DFT results

[DFT-LDA] Sn4PtIr in P4/mmm, No. 123: elastic stiffness constant C44 = 40.78 GPa, Poisson's ratio (Hill) = 0.364, longitudinal acoustic velocity (polycrystalline average) = 4.065 km/s, speed of sound (shear waves, polycrystal) = 1.878 km/s, elastic Debye temperature θD = 226.3 K
[SevenNet-l3i5 (machine-learned potential)] HfTiNbAu in P4mm (remark: doubtful: it relaxed to a cell whose proportions differ from the given one's by over 8%): elastic stiffness constant C44 = 42.09 GPa, Poisson's ratio (Hill) = 0.418, longitudinal acoustic velocity (polycrystalline average) = 3.888 km/s, speed of sound (shear waves, polycrystal) = 1.456 km/s, elastic Debye temperature θD = 184.8 K
[PET-OMAD-S (machine-learned potential)] In7P2As4Sb in R3m, No. 160: elastic stiffness constant C44 = 22.03 GPa, Poisson's ratio (Hill) = 0.302, empirical Vickers hardness estimate = 3.699 GPa, longitudinal acoustic velocity (polycrystalline average) = 4.000 km/s, speed of sound (shear waves, polycrystal) = 2.129 km/s, elastic Debye temperature θD = 232.5 K
[HSEsol] TiMnRhSi in F-43m: elastic stiffness constant C44 = 155.4 GPa, Poisson's ratio (Hill) = 0.246, longitudinal acoustic velocity (polycrystalline average) = 7.690 km/s, speed of sound (shear waves, polycrystal) = 4.465 km/s, elastic Debye temperature θD = 641.0 K
[MACE-MPA-0 (machine-learned potential)] Ti2NbSiC4 in P3m1, No. 156: elastic stiffness constant C44 = 45.59 GPa, Poisson's ratio (Hill) = 0.350, longitudinal acoustic velocity (polycrystalline average) = 7.202 km/s, speed of sound (shear waves, polycrystal) = 3.460 km/s, elastic Debye temperature θD = 494.3 K
[PET-OMat-S+D3(BJ) (machine-learned potential)] Mg2CaNAs in P4/mmm, No. 123: elastic stiffness constant C44 = 55.12 GPa, Poisson's ratio (Hill) = 0.187, longitudinal acoustic velocity (polycrystalline average) = 6.838 km/s, speed of sound (shear waves, polycrystal) = 4.244 km/s, elastic Debye temperature θD = 544.6 K
[PET-OMAD-S (machine-learned potential)] AlTiSi in P-62m, No. 189: elastic stiffness constant C44 = 66.82 GPa, Poisson's ratio (Hill) = 0.287, longitudinal acoustic velocity (polycrystalline average) = 7.487 km/s, speed of sound (shear waves, polycrystal) = 4.091 km/s, elastic Debye temperature θD = 553.4 K
[PET-OMAD-S (machine-learned potential)] barium pernitride (BaN2) in I4/mmm, No. 139: elastic stiffness constant C44 = 5.68 GPa, Poisson's ratio (Hill) = 0.352
[MACE-MPA-0 (machine-learned potential)] Al2GaSc3N6 in P3m1, No. 156: elastic stiffness constant C44 = 53.47 GPa, Poisson's ratio (Hill) = 0.333, longitudinal acoustic velocity (polycrystalline average) = 7.997 km/s, speed of sound (shear waves, polycrystal) = 4.002 km/s, elastic Debye temperature θD = 573.1 K
[MACE-MPA-0 (machine-learned potential)] Co2LaSi in R-3m, No. 166: elastic stiffness constant C44 = 17.95 GPa, Poisson's ratio (Hill) = 0.314, longitudinal acoustic velocity (polycrystalline average) = 4.394 km/s, speed of sound (shear waves, polycrystal) = 2.288 km/s, elastic Debye temperature θD = 292.3 K
[PET-OMAD-S (machine-learned potential)] In5NP4 in I-4: elastic stiffness constant C44 = 44.58 GPa, Poisson's ratio (Hill) = 0.306, empirical Vickers hardness estimate = 4.985 GPa, longitudinal acoustic velocity (polycrystalline average) = 4.800 km/s, speed of sound (shear waves, polycrystal) = 2.536 km/s, elastic Debye temperature θD = 296.7 K
[PET-MAD-S 1.6 (machine-learned potential)] AlZn2Y in R-3m, No. 166: elastic stiffness constant C44 = 44.76 GPa, Poisson's ratio (Hill) = 0.234, longitudinal acoustic velocity (polycrystalline average) = 5.164 km/s, speed of sound (shear waves, polycrystal) = 3.044 km/s, elastic Debye temperature θD = 374.0 K
[SevenNet-0 (machine-learned potential)] Ca2Ba2As2O in I4/mmm, No. 139: elastic stiffness constant C44 = 18.11 GPa, Poisson's ratio (Hill) = 0.276, longitudinal acoustic velocity (polycrystalline average) = 3.895 km/s, speed of sound (shear waves, polycrystal) = 2.168 km/s, elastic Debye temperature θD = 238.6 K
[SevenNet-l3i5 (machine-learned potential)] AlGa4AgSe8 in P-42m, No. 111: elastic stiffness constant C44 = 17.18 GPa, Poisson's ratio (Hill) = 0.277, longitudinal acoustic velocity (polycrystalline average) = 3.277 km/s, speed of sound (shear waves, polycrystal) = 1.821 km/s, elastic Debye temperature θD = 204.3 K
[PET-MAD-S 1.6 (machine-learned potential)] AgTlSiSe4 in I-4: elastic stiffness constant C44 = 21.66 GPa, Poisson's ratio (Hill) = 0.281, longitudinal acoustic velocity (polycrystalline average) = 3.010 km/s, speed of sound (shear waves, polycrystal) = 1.661 km/s, elastic Debye temperature θD = 185.2 K
[PET-OMAD-S (machine-learned potential)] CaPd2Ga3 in P6/mmm: elastic stiffness constant C44 = 46.89 GPa, Poisson's ratio (Hill) = 0.288, longitudinal acoustic velocity (polycrystalline average) = 4.613 km/s, speed of sound (shear waves, polycrystal) = 2.515 km/s, elastic Debye temperature θD = 322.8 K
[PET-MAD-S 1.6 (machine-learned potential)] Pd2LaSr in P4/mmm, No. 123: elastic stiffness constant C44 = 11.48 GPa, Poisson's ratio (Hill) = 0.344, longitudinal acoustic velocity (polycrystalline average) = 3.219 km/s, speed of sound (shear waves, polycrystal) = 1.569 km/s, elastic Debye temperature θD = 179.4 K
[SevenNet-l3i5 (machine-learned potential)] CuY2La in P4mm, No. 99: elastic stiffness constant C44 = 13.02 GPa, Poisson's ratio (Hill) = 0.351, longitudinal acoustic velocity (polycrystalline average) = 3.368 km/s, speed of sound (shear waves, polycrystal) = 1.615 km/s, elastic Debye temperature θD = 176.4 K
[PET-OMAD-S (machine-learned potential)] Cu2RhAu in P4/mmm, No. 123 (remark: doubtful: it relaxed to a cell whose proportions differ from the given one's by over 8%): elastic stiffness constant C44 = 89.89 GPa, Poisson's ratio (Hill) = 0.378, longitudinal acoustic velocity (polycrystalline average) = 4.289 km/s, speed of sound (shear waves, polycrystal) = 1.902 km/s, elastic Debye temperature θD = 269.8 K
[PET-OMat-S (machine-learned potential)] AuLaGe2 in R-3m, No. 166: elastic stiffness constant C44 = 31.76 GPa, Poisson's ratio (Hill) = 0.349, longitudinal acoustic velocity (polycrystalline average) = 3.578 km/s, speed of sound (shear waves, polycrystal) = 1.725 km/s, elastic Debye temperature θD = 205.1 K
[PET-MAD-S 1.6 (machine-learned potential)] BaLa2ZnSe5 in I4/mcm: elastic stiffness constant C44 = 25.10 GPa, Poisson's ratio (Hill) = 0.286, longitudinal acoustic velocity (polycrystalline average) = 3.784 km/s, speed of sound (shear waves, polycrystal) = 2.070 km/s, elastic Debye temperature θD = 227.8 K
[PET-MAD-S 1.6 (machine-learned potential)] Cd2SePo in I-42d, No. 122: elastic stiffness constant C44 = 17.25 GPa, highest zone-center phonon frequency of the computed cell = 169.8 cm⁻¹, Poisson's ratio (Hill) = 0.362, longitudinal acoustic velocity (polycrystalline average) = 2.988 km/s, speed of sound (shear waves, polycrystal) = 1.390 km/s, elastic Debye temperature θD = 145.0 K
[SevenNet-0 (machine-learned potential)] Sc2InN in R-3m: elastic stiffness constant C44 = 37.07 GPa, Poisson's ratio (Hill) = 0.352, longitudinal acoustic velocity (polycrystalline average) = 6.091 km/s, speed of sound (shear waves, polycrystal) = 2.912 km/s, elastic Debye temperature θD = 376.8 K
[SevenNet-0 (machine-learned potential)] SrYAl4 in I-4m2: elastic stiffness constant C44 = 21.54 GPa, Poisson's ratio (Hill) = 0.345, longitudinal acoustic velocity (polycrystalline average) = 4.823 km/s, speed of sound (shear waves, polycrystal) = 2.349 km/s, elastic Debye temperature θD = 269.6 K